Simulation summary

Q: What does GGA-PBEsol give for the (010) surface of NiSb2 (Pnnm) (9.6 Å film)?
A: The mean density of states in a window of roughly ±0.2 eV centred on EF is 0.551 states/eV per atom.

Task: estimate the LDA result for the (11-20) facet of Au-Cu-Sn compound AuCuSn2 (P-3m1) (4.3 Å thin film).
Answer: mean density of states in a window of roughly ±0.2 eV centred on EF 0.515 states/eV per atom

Q: What does optB88-vdW give for the (100) facet of HfTiGeSi3 (C2) (8.6 Å thin film)?
A: The mean density of states in a window of roughly ±0.2 eV centred on EF is 0.474 states/eV per atom.

Q: What does GGA-PBEsol give for the (100) surface of TaNbC2 (C2/m) (15.7 Å film)?
A: The mean density of states in a window of roughly ±0.2 eV centred on EF is 0.388 states/eV per atom.

Q: What does AM05 give for the (110) facet of Fe-Co-Ni compound Fe2CoNi (P4/mmm) (8.2 Å thin film)?
A: The mean density of states in a window of roughly ±0.2 eV centred on EF is 0.840 states/eV per atom, the electron spin polarization in an energy window around EF is -63.64 % and the maximum site-projected spin moment is 2.917 μ_B.

Q: What does revPBE give for the (001) facet of rocksalt SnP (Fm-3m) (11.2 Å thin film)?
A: The mean density of states in a window of roughly ±0.2 eV centred on EF is 0.437 states/eV per atom.

Q: What does MS2 give for a (10-10) film of Al (slab thickness of about 7 Å)?
A: The mean density of states in a window of roughly ±0.2 eV centred on EF is 0.436 states/eV per atom.

Task: estimate the LDA result for orthorhombic PtSi.
Answer: mean density of states in a window of roughly ±0.2 eV centred on EF 0.221 states/eV per atom

Q: What does WC give for the (100) facet of TiNbO4 (titanium niobium oxide) (I-4m2) (7.8 Å thin film)?
A: The mean density of states in a window of roughly ±0.2 eV centred on EF is 0.227 states/eV per atom and the maximum site-projected spin moment is 0.001 μ_B.

Task: estimate the GGA-PBEsol result for the (100) facet of SrSnP (strontium tin phosphide) (P4/nmm) (8.6 Å thin film).
Answer: mean density of states in a window of roughly ±0.2 eV centred on EF 0.356 states/eV per atom

Q: What does GGA-PBEsol give for the Co-Ni-Cu compound CoNi2Cu (Pmm2)?
A: The mean density of states in a window of roughly ±0.2 eV centred on EF is 1.141 states/eV per atom, the average electron speed at the Fermi level is 2.443 10⁵ m/s, the electron spin polarization in an energy window around EF is -69.47 %, the Voigt–Reuss–Hill shear modulus is 91.33 GPa, the Young's modulus (Voigt–Reuss–Hill average) is 239.5 GPa and the maximum site-projected spin moment is 1.671 μ_B.

Task: estimate the GGA-PBE result for the (001) facet of MnP-type RhGe (6.5 Å thin film).
Answer: mean density of states in a window of roughly ±0.2 eV centred on EF 0.504 states/eV per atom

Q: What does AM05 give for fcc In?
A: The mean density of states in a window of roughly ±0.2 eV centred on EF is 0.439 states/eV per atom and the average electron speed at the Fermi level is 14.56 10⁵ m/s.

Q: What does LDA+SOC give for a (0001) film of Sb (≈7 Å thick, Sb → As substitution at the outermost Sb sites)?
A: The mean density of states in a window of roughly ±0.2 eV centred on EF is 0.182 states/eV per atom.

Task: estimate the GGA-PBEsol result for the (110) facet of L21 TiFe2Sn (4.2 Å thin film) (remark: doubtful).
Answer: mean density of states in a window of roughly ±0.2 eV centred on EF 1.569 states/eV per atom

Q: What does r²SCAN give for the (11-20) facet of W2CSi (P-6m2) (5.9 Å thin film)?
A: The mean density of states in a window of roughly ±0.2 eV centred on EF is 0.455 states/eV per atom.

Q: What does AM05 give for the (110) facet of Mn-Zn-Al compound Mn3Zn2Al (P4/mmm) (7.8 Å thin film)?
A: The mean density of states in a window of roughly ±0.2 eV centred on EF is 0.926 states/eV per atom, the electron spin polarization in an energy window around EF is -36.64 % and the maximum site-projected spin moment is 3.703 μ_B.

Task: estimate the GGA-PBEsol result for the (001) facet of LiTiO2 (lithium titanium oxide) (I4_1/amd) (6.3 Å thin film).
Answer: mean density of states in a window of roughly ±0.2 eV centred on EF 0.245 states/eV per atom

Task: estimate the GGA-PBEsol result for the (100) facet of umangite (Cu3Se2) (12.8 Å thin film).
Answer: mean density of states in a window of roughly ±0.2 eV centred on EF 0.733 states/eV per atom

Task: estimate the r²SCAN result for the (100) facet of Ru-Cu-Al compound Ru2CuAl6 (C2/m) (12.5 Å thin film).
Answer: mean density of states in a window of roughly ±0.2 eV centred on EF 0.358 states/eV per atom

Q: What does r²SCAN give for the (11-20) surface of WMoN2 (P3m1) (7.3 Å film)?
A: The mean density of states in a window of roughly ±0.2 eV centred on EF is 0.429 states/eV per atom.

Task: estimate the r²SCAN result for LaPtGe (I41md).
Answer: mean density of states in a window of roughly ±0.2 eV centred on EF 0.561 states/eV per atom

Task: estimate the GGA-PBE result for a (010) film of ordered Ba0.5Sr0.5Mg (film thickness ~8 Å, plane indexed on the ordered lattice).
Answer: mean density of states in a window of roughly ±0.2 eV centred on EF 0.982 states/eV per atom

Q: What does GGA-PBE give for the Ti-Pd-Zn compound TiPdZn2 (P4/mmm)?
A: The mean density of states in a window of roughly ±0.2 eV centred on EF is 0.804 states/eV per atom and the average electron speed at the Fermi level is 3.410 10⁵ m/s.